tetragonal ordered Zr0.5Ti0.5N (space group P4/mmm, tetragonal) by r2SCAN → rms displacement of Zr along c at 298 K 0.055 Å, Zr RMS displacement ⊥ c at 298 K 0.049 Å, rms displacement of Ti along c at 298 K 0.065 Å, Ti RMS displacement ⊥ c at 298 K 0.080 Å, rms displacement of N along c at 298 K 0.063 Å, N RMS displacement ⊥ c at 298 K 0.063 Å
triclinic Cu2MnO5 (space group P-1, triclinic) by r²SCAN+U and HSE06 → wavenumber of the most intense infrared band 877 cm^-1, highest infrared intensity among the vibrational modes 1651 km/mol, total intensity of the IR-active modes 5884 km/mol, ωLO,max 943 cm^-1